First-principles data

perovskite CaTiO3 with 2 K for Ca and 2 Nb for Ti in 8 formula units, one quasi-random cell, stress-free, space group Cc, pseudocubic axes a ≤ b ≤ c
functional: PBEsol on r2SCAN+rVV10 geometries
remark: not checked against measurements
mean Born effective charge Z*_aa of K: 1.20 e
mean potassium dynamical effective charge along the b axis: 1.20 e
site-averaged BEC of K along c: 1.15 e
mean Born effective charge Z*_aa of Ca: 2.47 e
mean calcium dynamical effective charge along the b axis: 2.47 e
site-averaged BEC of Ca along c: 2.56 e